Computed values

Si vacancy near the SiO2/relaxed Si0.5Ge0.5(001) interface, z = 4.9 Å into Si0.5Ge0.5, with z = 0 at interface 2, site surrounded by 2 Ge and 2 Si nearest neighbours | TASK (remark: one site in one model; one charge is only metastable; not converged with the cell's size; the same calculation in HSE06 missed its lab check) | Fermi level position above the Si0.5Ge0.5 VBM where the stable charge state changes between +1 and 0 -0.46 eV
N on Ge's site with added H near the interface of pseudomorphic Si0.5Ge0.5 on Si(001), 3.1 Å into the Si0.5Ge0.5 from interface 1 | hybrid DFT (HSE06) (remark: one site in one model; the passivant doesn't stay bonded at the defect; this method missed its lab check) | Fermi level position above the Si0.5Ge0.5 VBM where the stable charge state changes between 0 and -1 0.51 eV